DFT results

Crystal & Space group & System & Method & Remark & ²⁷Al Fermi contact coupling A_iso [MHz] & Axial hyperfine coupling constant b of ²⁷Al with A∥ = a + 2b [MHz] \\
\hline
alpha-aluminum(III) oxide & R-3c & complex formed by a silicon dopant on an aluminum site and the oxygen vacancy (SiAl–VO), charge 0, spin 1/2, about C1 symmetry, nucleus: Al with 5 O at 1.85 to 2.00 Å, 3.48 Å from the atom with the most spin & r2SCAN on HSE06 geometries & this charge is never the stable one; the isotropic part lacks core polarization & 264 & 15.7 \\
w-aluminium nitride & - & carbon dopant on an aluminum site (CAl), charge 0, spin 1/2, about Cs symmetry, nucleus: Al with 4 N at 1.85 to 1.99 Å, 3.06 Å from the atom with the most spin, mean of 2 alike & HSE06 & the isotropic part lacks core polarization & 14.8 & 1.42 \\